Computed values

## clean Cu(111), surface Cu atom (bonded to 9 Cu, and to Si of the adsorbate; level with the adsorbate-free surface's top heavy atom; one of 2 alike) beside the adsorbed product of the step SiH2Cl* → SiH2* + Cl* (earlier: SiH2Cl2 dissociates at its bond to Cl), θ = 1.14 nm⁻²
RPBE ΔSCF on r²SCAN+rVV10 geometries results
remark: its lab check passed, but had no case like this; the product may have lower forms
Cu 2p3/2 binding energy (referenced to the Fermi level, calibrated to one measured line): 932.99 eV
Cu 2p3/2 chemical shift referenced to the substrate's own Cu 2p3/2 line: 0.18 eV

## bare, unpassivated (111) Cu₂O, surface Cu atom (bonded to 2 O; 1.1 Å below the adsorbate-free surface's top heavy atom; one of 2 alike) beside reacted AlMe3 (split into CH3Al (on O), CH3 (on O) and CH3CuO (with CuO from the slab, with no bond to the surface)), θ = 0.81 nm⁻²
PBEsol ΔSCF on r²SCAN+rVV10 geometries results
remark: its lab check passed, but had no case like this; another termination may be more stable; the surface is metastable, as it has a lower form; includes a rearrangement of the slab; its calibration, in a metal, may not carry over; other products may be lower; less sure for a transition metal in a compound
binding energy Eb of the copper 2p3/2 level with respect to the vacuum level of the surface without adsorbates (calibrated to one measured line): 937.54 eV